Neutral v<sub>Si</sub> in Sr<sub>5</sub>Si<sub>2</sub>As in I4/mcm, no. 140 (32-atom cell, μ<sub>i</sub> = μ<sub>i</sub>(pure element)) was studied in LDA (remark: doubtful: it includes the strain energy of another functional's geometry), where its formation energy equals 2.26 eV.
A neutral Fe-on-Mn antisite in MnFeGa2 in P4/mmm (32-atom cell, from the pure elements) was studied in GGA-PBEsol, where its formation energy equals 0.14 eV.
Neutral v<sub>Ni</sub> (4-fold site) in CuNi<sub>5</sub>Te<sub>8</sub> in I-4m2, no. 119 (28-atom cell, μ<sub>i</sub> = μ<sub>i</sub>(pure element)) was studied in HSE (remark: doubtful: it includes the strain energy of another functional's geometry), where its formation energy equals 0.23 eV.
Neutral v<sub>As</sub> in AlB<sub>2</sub>PAs<sub>2</sub> in Imm2, no. 44 (30-atom cell, μ<sub>i</sub> = μ<sub>i</sub>(pure element)) was studied in WC (remark: doubtful: it includes the strain energy of another functional's geometry), where its formation energy equals 4.36 eV.
Within GGA-PBEsol, a neutral Hg-on-S antisite (site 5 of 6) in Cd4HgZnS6 in P3m1 (36-atom cell, from the pure elements) (remark: doubtful) is found to have a formation energy of 3.73 eV.
Neutral Zn<sub>Pt</sub> in Pt<sub>2</sub>CuZn in I4/mmm, no. 139 (32-atom cell, μ<sub>i</sub> = μ<sub>i</sub>(pure element)) was studied in HSE (remark: doubtful: it includes the strain energy of another functional's geometry), where its formation energy equals -0.12 eV.
Neutral v<sub>Te</sub> (next to 3 Ga) in Ga<sub>2</sub>AlTe<sub>3</sub> in C2/m, no. 12 (36-atom cell, μ<sub>i</sub> = μ<sub>i</sub>(pure element)) was studied in r²SCAN+D4 (remark: doubtful: it includes the strain energy of another functional's geometry), where its formation energy equals 2.73 eV.
Neutral v<sub>Al</sub> (next to 3 As and 1 P) in Al<sub>2</sub>PAs in Pca2<sub>1</sub>, no. 29 (32-atom cell, μ<sub>i</sub> = μ<sub>i</sub>(pure element)) was studied in PET-OMat-S+D3(BJ) (machine-learned potential), where its formation energy equals 2.85 eV.
Within r²SCAN, a neutral Cr vacancy in AuInCr4S8 in F-43m (28-atom cell, from the pure elements) is found to have a formation energy of 4.60 eV.
Within PET-OMat-S (machine-learned potential), a neutral Sb vacancy (site 5 of 5) in In7AlAs3Sb5 in P3m1 (48-atom cell, from the pure elements) is found to have a formation energy of 1.80 eV.
Neutral Pd<sub>In</sub> in Mg<sub>5</sub>Pd<sub>4</sub>In<sub>4</sub> in P-1, no. 2 (26-atom cell, μ<sub>i</sub> = μ<sub>i</sub>(pure element)) was studied in r²SCAN+SOC (remark: doubtful: it includes the strain energy of another functional's geometry), where its formation energy equals -0.12 eV.
Within PBEsol+D3, neutral B<sub>Al</sub> in Mg<sub>3</sub>AlB<sub>8</sub> in P6/mmm, no. 191 (48-atom cell, μ<sub>i</sub> = μ<sub>i</sub>(pure element)) (remark: doubtful: it includes the strain energy of another functional's geometry) is found to have a formation energy of 3.20 eV.
Within r²SCAN, a neutral Sb-on-Zr antisite (site 1 of 2) in Zr3Pt4Sb4 in I-42m (33-atom cell, from the pure elements) is found to have a formation energy of 3.43 eV.
Within GGA-PBEsol, neutral N<sub>i</sub> in Ba<sub>2</sub>GaBi<sub>5</sub> in I4mm, no. 107 (32-atom cell, μ<sub>i</sub> = μ<sub>i</sub>(pure element)) is found to have a formation energy of 1.08 eV.
Neutral N<sub>i</sub> in Sc<sub>3</sub>Zr in C2/m, no. 12 (32-atom simulation cell, Sc-rich chemical potentials) was studied in r²SCAN, where its formation energy equals -4.04 eV.
Neutral v<sub>Nb</sub> (site 3 of 3) in TaNb<sub>3</sub>N<sub>4</sub> in Amm2, no. 38 (24-atom cell, μ<sub>i</sub> = μ<sub>i</sub>(pure element)) was studied in rev-vdW-DF2 (remark: doubtful: it includes the strain energy of another functional's geometry), where its formation energy equals 3.52 eV.
Within r²SCAN, a neutral Sr interstitial in SrMg2Sn2 in P4/nmm (30-atom cell, from the pure elements) is found to have a formation energy of 1.92 eV.
Within HSE, neutral Ru<sub>Mn</sub> in Mn<sub>2</sub>RuC<sub>6</sub>N<sub>6</sub> in P-31m, no. 162 (30-atom cell, μ<sub>i</sub> = μ<sub>i</sub>(pure element)) is found to have a formation energy of 3.02 eV.
Within MACE-MPA-0 (machine-learned potential), neutral v<sub>Sn</sub> in Sn<sub>2</sub>Ge<sub>3</sub>SiN<sub>8</sub> in Imm2, no. 44 (28-atom cell, μ<sub>i</sub> = μ<sub>i</sub>(pure element)) is found to have a formation energy of 5.38 eV.
Within r²SCAN, neutral C<sub>i</sub> in V<sub>5</sub>P<sub>3</sub> in P6<sub>3</sub>/mcm, no. 193 (32-atom simulation cell, P-rich chemical potentials) is found to have a formation energy of -1.29 eV.
Within r²SCAN, neutral v<sub>I</sub> (site 2 of 2) in CuGaCl<sub>2</sub>I<sub>2</sub> in P1, no. 1 (36-atom cell, μ<sub>i</sub> = μ<sub>i</sub>(pure element)) is found to have a formation energy of 2.29 eV.
Within HSE, neutral Pd<sub>Au</sub> (site 3 of 7) in PdAu<sub>14</sub>In in Amm2, no. 38 (32-atom cell, μ<sub>i</sub> = μ<sub>i</sub>(pure element)) (remark: doubtful: it includes the strain energy of another functional's geometry) is found to have a formation energy of -0.40 eV.
Within r²SCAN, neutral v<sub>Zn</sub> (next to 4 S) in CdZn<sub>3</sub>S<sub>3</sub>Se in P3m1, no. 156 (32-atom cell, μ<sub>i</sub> = μ<sub>i</sub>(pure element)) is found to have a formation energy of 4.31 eV.
Neutral Al<sub>In</sub> in InAl<sub>3</sub>N<sub>4</sub> in P2<sub>1</sub>, no. 4 (32-atom cell, μ<sub>i</sub> = μ<sub>i</sub>(pure element)) was studied in r²SCAN, where its formation energy equals -2.95 eV.
Neutral Sr<sub>Hf</sub> in SrHfO<sub>3</sub> in R-3c, no. 167 (40-atom cell, μ<sub>i</sub> = μ<sub>i</sub>(pure element)) was studied in r²SCAN (remark: doubtful), where its formation energy equals 9.63 eV.
Within GGA-PBEsol, a neutral In-on-Sb antisite (next to 6 In and 2 Sb) in In6AsSb5 in Amm2 (24-atom cell, from the pure elements) is found to have a formation energy of 0.22 eV.
Neutral v<sub>S</sub> (site 3 of 6) in Cd<sub>5</sub>Zn<sub>2</sub>S<sub>6</sub>Se in R3m, no. 160 (42-atom cell, μ<sub>i</sub> = μ<sub>i</sub>(pure element)) was studied in PET-OMAD-S (machine-learned potential), where its formation energy equals 2.56 eV.
Within SevenNet-l3i5 (machine-learned potential), neutral Sn<sub>Ge</sub> in a sheet of Ge<sub>2</sub>SnF<sub>8</sub> (33-atom cell, μ<sub>i</sub> = μ<sub>i</sub>(pure element)) is found to have a formation energy of -0.66 eV.
Within MS-B86bl, neutral v<sub>In</sub> (site 2 of 2) in InGaAlSb<sub>3</sub> in Pm, no. 6 (48-atom cell, μ<sub>i</sub> = μ<sub>i</sub>(pure element)) (remark: doubtful: it includes the strain energy of another functional's geometry) is found to have a formation energy of 1.64 eV.
Neutral Al<sub>Ti</sub> in ScTiAl<sub>6</sub> in P4/mmm, no. 123 (64-atom cell, μ<sub>i</sub> = μ<sub>i</sub>(pure element)) was studied in vdW-DF (remark: doubtful: it includes the strain energy of another functional's geometry), where its formation energy equals 1.86 eV.
Neutral v<sub>Rh</sub> (4-fold site) in La<sub>2</sub>Rh<sub>3</sub>GaSi<sub>4</sub> in P-4m2, no. 115 (30-atom cell, μ<sub>i</sub> = μ<sub>i</sub>(pure element)) was studied in r²SCAN, where its formation energy equals 1.48 eV.
Neutral v<sub>Ba</sub> in Ba<sub>6</sub>Pt<sub>2</sub>Au in P-31m, no. 162 (27-atom cell, μ<sub>i</sub> = μ<sub>i</sub>(pure element)) was studied in SG4 (remark: doubtful: it includes the strain energy of another functional's geometry), where its formation energy equals 2.28 eV.